Simulation summary

Formula & Space group & System & Method & Remark & Work function φ [eV] \\
\hline
PdNiGe & P4/nmm & (001) surface, 12.6 Å film & WC & - & 4.34 \\
BiGa₂Sb & R3m, rhombohedral & (112̄0) facet, 6.7 Å film & DFT-PBE & - & 4.32 \\
ZrMoN2 & P-6m2 & (11-20) surface, 5.9 Å film & DFT-PBEsol & - & 3.76 \\
CGeSi₂ & P4̄m2, tetragonal & (100) facet, 8.7 Å film & DFT-PBEsol & - & 4.47 \\
CN₂Nb₂W & Amm2, orthorhombic & (010) facet, 7.3 Å film & DFT-PBE & - & 4.19 \\
orthorhombic FeTe₂ & - & (010) facet, 9.4 Å film & DFT-PBE & doubtful & 4.72 \\
Zr2TiNbN4 & C2/m & (010) surface, 7.9 Å film & DFT-PBEsol & - & 2.69 \\
CoNiSi₄ & Pmmn, orthorhombic & (100) facet, 3.8 Å film & DFT-PBEsol & - & 4.71 \\